Computed values

r²SCAN+rVV10 predicts that As2OSSr5 [P4/mmm] has an average Bader volume per Sr atom of 19.8 Å3, an average Bader volume per As atom of 46.8 Å3, an average Bader volume per O atom of 14.9 Å3 and an average Bader volume per S atom of 43.2 Å3. DFT (r2SCAN) gives BiFO [Pnma] an unsigned quadrupole coupling constant (QCC) of O of 2.85 MHz, a highest O NQR frequency of 0.854 MHz, an electric field gradient V_zz at F of -3.39 ×10²¹ V/m² and a η of the EFG at F of 0.81. DFT (r2SCAN) predicts that Hf2NbB6 [P6/mmm] has an average Bader volume per Hf atom of 11.2 Å3, an average Bader volume per Nb atom of 12.0 Å3 and an average Bader volume per B atom of 8.7 Å3. DFT (r2SCAN) predicts that NbSnBi [Fddd] has a reflectivity at 450 nm of 56 %, a reflectivity at 550 nm of 54 %, a reflectivity at 633 nm of 55 % and a reflectivity at 650 nm of 55 %. DFT (r2SCAN) gives Hf3ZnAl2 [P4/mmm] an absorption cross section per particle volume (C_abs/V) for a small sphere immersed in water, 400 to 700 nm of 16 μm²/μm³ and an absorption cross section per particle volume (C_abs/V) for a small sphere immersed in water, 700 to 1350 nm of 6.2 μm²/μm³. DFT (r2SCAN) gives C6Nb5Sc [C2/m] an interband imaginary permittivity ε″ at 3 eV of 11 and an interband imaginary permittivity ε″ at 5 eV of 13. r²SCAN+U gives CeCu2F8Na [I422] a per-atom electron population of the occupied Ce(5d) states of 1.0, a VBM-referenced center of mass of the occupied Ce 5d partial DOS of -6.17 eV, a per-atom electron population of the occupied Ce(4f) states of 1.1, a VBM-referenced center of mass of the occupied Ce 4f partial DOS of -0.57 eV, a per-atom electron population of the occupied Cu(3d) states of 9.2 and a VBM-referenced center of mass of the occupied Cu 3d partial DOS of -3.26 eV. DFT (r2SCAN) predicts that IrSr2Zn6 [P-3m1] has a bulk elastic modulus of 56 GPa. DFT (r2SCAN) predicts that AuIn3La3 [C2/m] has a volume per atom of 30 Å³/atom. r²SCAN+SOC predicts that CuNiCr4Se8 [F-43m] has an orbital magnetic moment of copper with spins along the a axis of 0.011 Bohr magnetons, an orbital magnetic moment of nickel with spins along the a axis of 0.121 Bohr magnetons and an orbital magnetic moment of chromium with spins along the a axis of -0.005 Bohr magnetons. DFT (r2SCAN) predicts that La5Sn3Cl [P63/mcm] has a N(E_F) including spin-orbit coupling of 0.43 per eV per atom. DFT (r2SCAN) gives CaCr2P2 [I4/mmm] a real part ε_1 of the complex permittivity for 633 nm light of 4.6 and an imaginary permittivity ε″ at 633 nm of 12. r²SCAN+rVV10 predicts that C9H22ClNO6 [P-1] has a Bader partial charge averaged over C sites of 0.42 e, a Bader partial charge averaged over H sites of 0.23 e, a Bader partial charge averaged over O sites of -1.17 e, a Bader partial charge averaged over N sites of -1.03 e and a Bader partial charge averaged over Cl sites of -0.74 e. r²SCAN+rVV10 shifted to the HSE06 gap gives Br3H2INp2 [P3m1] a direct absorption edge (α = 1 μm⁻¹) of 3.26 eV, a calculated absorption edge offset above E_g of 0.05 eV, a direct absorption edge (α = 10 μm⁻¹) of 3.33 eV, a direct-transition absorption coefficient α(589 nm) of 0.00 per μm and a photovoltaic efficiency limit of a 0.5 μm film from direct optical transitions of 2.4 %. DFT (r2SCAN) predicts that Ag5Ga [C2/m] has a per-atom electron population of the occupied Ag(4d) states of 9.8, an occupied Ag 4d band center relative to the Fermi level of -4.97 eV, a per-atom electron population of the occupied Ga(4s) states of 1.5, an occupied Ga 4s band center relative to the Fermi level of -6.35 eV, a per-atom electron population of the occupied Ga(4p) states of 2.7 and an occupied Ga 4p band center relative to the Fermi level of -3.25 eV. r²SCAN+U predicts that Ca3FeAlSi3O12 [Ia-3] has an electric field gradient V_zz at Al of 0.79 ×10²¹ V/m², a η of the EFG at Al of 0.00, an unsigned quadrupole coupling constant (QCC) of Al of 2.82 MHz, a highest Al NQR frequency of 0.845 MHz, an electric field gradient V_zz at Si of -1.47 ×10²¹ V/m² and a η of the EFG at Si of 0.90. DFT (r2SCAN) gives monoclinic C6CoK3N6 a stiffness matrix element C46 of -1.2 GPa. DFT (r2SCAN) gives Ga4MgO7 [C2/c] a B/G ratio of 2.69, a v_l of 6.36 km s⁻¹, a shear wave velocity of 3.17 km s⁻¹, an average speed of sound of 3.56 km s⁻¹, a Θ_D of 459 K and a minimum lattice thermal conductivity κ_min of 1.3 W m-1 K-1. DFT (r2SCAN) gives LaTaON2 [Pmc21] a stiffness matrix element C11 of 402 GPa, a stiffness matrix element C12 of 150 GPa, a stiffness matrix element C13 of 138 GPa, a stiffness matrix element C22 of 329 GPa, a stiffness matrix element C23 of 78.7 GPa and a stiffness matrix element C33 of 228 GPa. DFT (r2SCAN) gives CaF4Sn [P4/mmm] a shear modulus of 31.0 GPa, a Young's modulus E of 82.7 GPa, a Poisson's ratio ν of 0.33, a density of 4.36 g/cm^3, a hydrostatic bulk modulus of 82.6 GPa and a universal anisotropic index of 0.30. DFT (r2SCAN) predicts that CoNi6Rh [P4/mmm] has an average Bader volume per Co atom of 10.4 Å3, an average Bader volume per Ni atom of 10.6 Å3 and an average Bader volume per Rh atom of 14.4 Å3. DFT (r2SCAN) gives MnO6PtRh [P-31c] a closest Mn–O contact distance of 1.93 Å, a closest Rh–O contact distance of 1.98 Å and a closest Pt–O contact distance of 1.99 Å. DFT (r2SCAN) gives NPdRhSr2 [P4/mmm] an electric field gradient V_zz at N of -4.54 ×10²¹ V/m², a η of the EFG at N of 0.00, an unsigned quadrupole coupling constant (QCC) of N of 2.24 MHz and a highest N NQR frequency of 1.68 MHz. hybrid DFT (HSE06) predicts that LiMo2O4 [C2/c] has a largest sphere-integrated Mo moment magnitude of 1.56 Bohr magnetons.